First-principles data

compound & case & theory & remark & result \\
\hline
F-covered AlN(0001) (3 F per 4 topmost Al) & N atom (bonded to 2 C, and to Al of the surface) of intact adsorbed pyridine, 1.00 nm⁻² coverage & HSE06 ΔSCF on r2SCAN+rVV10 geometries & not checked against measurements; the slab has an unscreened polarization field; a bond of the surface opens & N 1s BE shift from N bonded to 2 C in gaseous pyridine 1.33 eV \\
(101) surface of α-cristobalite SiO2 bearing 2.4 trimethylsiloxy and 2.4 OH groups per square nanometer & N atom (in a molecule with no bond to the surface; bonded to 2 C; accepting an H bond from O) of intact adsorbed imidazole, 0.61 nm⁻² coverage & r2SCAN ΔSCF on r2SCAN+rVV10 geometries & not checked against measurements; one of several forms of this termination & core-level N 1s binding-energy shift (relative to N bonded to 2 C in gaseous imidazole) -0.41 eV; initial-state part of the N 1s shift (relative to N bonded to 2 C in gaseous imidazole) 0.67 eV; final-state (screening) part of the N 1s shift (relative to N bonded to 2 C in gaseous imidazole) -1.08 eV \\
hydroxylated monoclinic HfO2(001) surface (7.6 bridging OH/nm²) & N atom (bonded to 3 H, and to Hf of the surface; donating an H bond to O) of intact adsorbed NH3, 0.95 nm⁻² coverage & r2SCAN ΔSCF on r2SCAN+rVV10 geometries & not checked against measurements & shift in N 1s core ionisation energy relative to nitrogen attached to 3 H in NH3 gas -0.26 eV; initial-state component of the N 1s binding energy shift with respect to N coordinated by 3 H atoms in gaseous NH3 1.66 eV; screening term in ΔEB(N 1s) relative to N bound to 3 H in NH3(g) -1.92 eV \\
hydroxylated monoclinic ZrO2(001) surface (7.5 bridging OH/nm²) & N atom (in C12H29N3Ta; bonded to 2 C and Ta) of the adsorbed product of the step O-H* + Ta(NtBu)(NEt2)3 → O-Ta(NtBu)(NEt2)2* + HNEt2, 0.93 nm⁻² coverage & r2SCAN ΔSCF on r2SCAN+rVV10 geometries & not checked against measurements; the product may have lower forms & N 1s chemical shift referenced to N bonded to 2 C and Ta in gaseous tert-butylimidotris(diethylamido)tantalum -0.42 eV; initial-state part of the N 1s shift (relative to N bonded to 2 C and Ta in gaseous Ta(NtBu)(NEt2)3) 0.53 eV; final-state (screening) part of the N 1s shift (relative to N bonded to 2 C and Ta in gaseous Ta(NtBu)(NEt2)3) -0.95 eV \\